Task: estimate the DFT-PBEsol result for CaO3Ta (space group R3c) (remark: without LO-TO splitting).
Answer: top zone-centre optical mode 742 cm⁻¹

Q: What does DFT-PBEsol give for CdZnS2 (space group R3m) (+1.5% shear strain between [0001] and [11-20]) (remark: doubtful)?
A: The total (electronic + ionic) dielectric constant is 9.7.